{"compound": "monoclinic ZrO2", "space_group": "P21/c", "system": "Mg on Zr's site next to Y on Zr's site", "method": "PBE0", "remark": "the host may rearrange around Mg_Zr(+1)", "pairing energy (positive if bound) for Mg(Zr)[+] + Y(Zr)[-] ⇌ (Mg(Zr)–Y(Zr))[0] [eV]": 0.64}
{"compound": "Sn2H3CPO3Cl2", "space_group": "P-1", "system": "(01-1) surface, ending in H (out of SnH) over HC (out of HCOCl), Sn, H, O, half a plane of P2O2, OCl (out of HCOCl), Cl, Sn (out of SnH) and SnH, from the bulk band edges", "method": "HSE06 hybrid DFT", "electron affinity χ [eV]": 1.61}
{"compound": "LaRhGe2", "space_group": "Cmcm, #63", "system": "(001)-oriented surface, LaRhGe2 termination above LaRhGe2", "method": "r2SCAN meta-GGA", "surface energy γ [J/m2]": 1.12}
{"compound": "orthorhombic GeS2", "space_group": "Fdd2, #43", "system": "F replacing S, 16b (0.09 0.27 0.41), allowed μi giving the lowest defect E_form", "method": "r2SCAN+rVV10 with HSE06 band edges", "charge-state +1 formation energy (EF at the VB maximum) [eV]": -0.62, "charge-state 0 formation energy (EF at the VB maximum) [eV]": 1.17, "charge-state -1 formation energy (EF at the VB maximum) [eV]": 3.38}